DFT results

Rb₂SF₄Cl₂ (No. 87) by PBEsol → calculated density 2.682 g/cm^3, nearest-neighbor distance averaged over all atoms 2.169 Å, a 6.834 Å, lattice parameter c 9.276 Å, ⟨d⟩ from the Rb site to its 4 NNs 2.814 Å
cubic perovskite SrFeO₃ (No. 221), (110) in-plane biaxial strain of +3%, no out-of-plane cell relaxation by r²SCAN → nearest-neighbor distance averaged over all atoms 2.101 Å, d_min(O–first shell) 1.943 Å, maximum distance from O to its first-shell neighbors 1.971 Å
Y₃RhZn₂ (No. 123) by r2SCAN+D3(BJ)-ATM → D(E) averaged from about 0.2 eV below to about 0.2 eV above EF 0.625 states/eV per atom
Ba₂IrCu (No. 160) by SOGGA11 (remark: doubtful) → mean Fermi velocity ⟨vF⟩ 2.294 10⁵ m/s
KAgTe (No. 187) by vdW-DF3-opt2 → lowest zone-center optical phonon frequency (negative if imaginary) 51.06 cm⁻¹
ScIn3GaN5 (R3m) by PBEsol (remark: without LO-TO splitting) → highest-frequency Γ mode without LO–TO splitting 653 cm⁻¹
BaMg₈As₆ (No. 148) by LDA → hole effective mass (harmonic mean over directions) 0.220 m_0
NaSr₂AcTe₂Se₂ (No. 10), +3% axial strain along [010] at fixed cross-section by PBEsol → lowest zone-center optical phonon frequency (negative if imaginary) 41.87 cm⁻¹